[r2SCAN+D3(BJ)-ATM] orthorhombic CuSrO2(100) surface, 8.9-Å-thick slab: N(E) within ~0.2 eV of EF = 0.264 states/eV per atom
[WC] intermetallic ZrAuCu, (100)-cut slab, around 8 angstroms thick, outermost gold swapped out for platinum (remark: doubtful): electron work function = 3.52 eV
[DFT (r2SCAN)] Ba2CN2Br2 (C2/m): lattice parameter a = 10.37 Å, b lattice parameter = 4.678 Å, c-axis lattice parameter = 7.774 Å, ρ_calc = 4.203 g/cm³, average nearest-neighbor distance = 2.265 Å, conventional-cell β = 96.36 deg
[DFT-PBEsol] intermetallic Fe2Co4Ni3Pd (P1): average volume per atom = 11.0 A^3/atom
[hybrid DFT (HSE06)] GaAl5Ag3Pd3La3 (P2), distant dopant pair (remark: doubtful: it includes the strain energy of another functional's geometry): defect pairing energy (negative when pairing is favourable) = -0.013 eV
[hybrid DFT (HSE06)] NbCrMo4 (P2/m): average volume per atom = 15.1 A^3/atom
[DFT (r2SCAN)] sodium gallium chloride NaGaCl4 (P212121), substitutional Cd impurity at the Na site (CdNa), site fraction 1/4 (remark: doubtful: it includes the strain energy of another functional's geometry): energy of substitution = 3.52 eV
[PET-OMat-S (machine-learned potential)] intermetallic Y3NiCu2Al3 (P-62m): average volume per atom = 18.9 A^3/atom
[DFT (LDA)] InSeO3F (P-1), (100) surface, 8.2 Å film: ionisation energy = 7.92 eV
[MACE-MPA-0 (machine-learned potential)] intermetallic Ag5Al3 (R3m), substitutional Cd impurity at the Ag site (CdAg) (site 4 of 5), site fraction 1/20: energy of substitution = 0.09 eV
[hybrid DFT (HSE06)] Si7C3Ge4 (P1), Ga substituting for Si (site 6 of 7), 1 in 14: energy of substitution = -0.16 eV
[DFT (r2SCAN)] hafnium telluride Hf5Te4 (I4/m), (110) surface, 15.0-Å-thick slab: surface formation energy = 0.54 J m⁻²
[r2SCAN+rVV10] 6R-TaSe2 (R3m), Sn substituting for Ta (site 2 of 2), 1 in 8: N(E) within ~0.4 eV of EF = 0.437 states/eV per atom
[PET-OMAD-S (machine-learned potential)] Rh5PtAl6 (C2/m), Pb substituting for Al (next to 6 Al, 2 Pt and 6 Rh), 1 in 18: energy of substitution = 3.60 eV
[DFT-PBEsol] intermetallic Fe3CoNi6(010) surface (P21/m), 8.0-Å-thick slab: electron work function = 5.12 eV
[HSE06+D3] BiSb3S8 (Cm): average volume per atom = 24.2 A^3/atom
[HISS] Ag6GaAl (P4/mmm), neutral O interstitial, 32-atom cell: N(E) within ~0.4 eV of EF = 0.225 states/eV per atom
[mBEEF] tin platinum oxide SnPtO4, isolated sheet: electron affinity χ = 5.28 eV
[SCAN] intermetallic YMnAl3 (Pm-3m): N(E) within ~0.4 eV of EF = 0.345 states/eV per atom
[DFT (r2SCAN)] intermetallic Mn2NiAl3(110) surface (P4/mmm), 3.9-Å-thick slab: highest spin magnetic moment among all atomic sites = 3.969 μB
[HSE06+D3(BJ)] Sn2Hf2S5Se3 (Pm), substitutional Sb impurity at the S site (SbS) (site 2 of 5), site fraction 1/10 (remark: doubtful: a missing or small moment may come from starting with too little spin, or none): calculated electronic gap between occupied and empty levels = 0.000 eV, total spin moment per cell = 0.000 μB, highest spin magnetic moment among all atomic sites = 0.000 μB
[r2SCAN+D3(BJ)] TaHf2S4Te2 (P3m1), substitutional Se impurity at the Te site (SeTe) (next to 3 Ta), site fraction 1/8: lattice parameter a = 3.633 Å, c-axis lattice parameter = 18.66 Å, average bond length at the dopant site (3 nearest neighbors) = 2.608 Å, volume change per atom = -0.690 %
[hybrid DFT (HSE06)] intermetallic HfIn2 (I41/amd) (remark: doubtful: it includes the strain energy of another functional's geometry): ΔHf = -0.21 eV atom⁻¹
[vdW-DF2] Zr3SSe4Te (P3m1), substitutional As impurity at the S site (AsS), site fraction 1/4 (remark: doubtful: the average over energy may be far from the value at the Fermi level itself, and can even change the other way): N(E) within ~0.4 eV of EF = 0.170 states/eV per atom
[r2SCAN+D3(BJ)] niobium palladium sulfide Nb2PdS6 (C2/m): Nb–neighbour distance averaged over the 7 closest atoms = 2.505 Å
[DFT-PBEsol] hafnium zirconium titanium nitride Hf2ZrTiN4 (P3m1), (11-20) surface, 4.6-Å-thick slab: electron work function = 3.72 eV
[MACE-MPA-0 (machine-learned potential)] BeZn2STe2 (P63mc), (10-10) surface, 3.5 Å film: surface formation energy = 0.17 J m⁻²
[DFT (LDA)] LaPtI, Te substituting for I in a sheet, 1 in 8 (remark: doubtful: the moment doesn't fit the electron count, so bands are partly filled on this k-mesh): total spin moment per cell = 0.696 μB, highest spin magnetic moment among all atomic sites = 0.032 μB
[HISS] tin molybdenum telluride SnMoTe4 (P-6m2) (remark: doubtful): N(E) within ~0.4 eV of EF = 0.319 states/eV per atom
[r2SCAN+rVV10] LiTiIrSi (F-43m), neutral Li vacancy, 64-atom cell, from the pure elements: defect formation energy = 1.06 eV
[DFT-PBEsol] scandium iron silicide Sc2Fe3Si (P63/mmc), substitutional Ge impurity at the Si site (GeSi), site fraction 1/6: N(E) within ~0.4 eV of EF = 0.800 states/eV per atom, electron spin polarization in an energy window around EF = -5.67 %, total spin moment per cell = 21.51 μB, highest spin magnetic moment among all atomic sites = 1.456 μB
[DFT-PBEsol] RhPtNiGa (F-43m): ΔHf = -0.37 eV atom⁻¹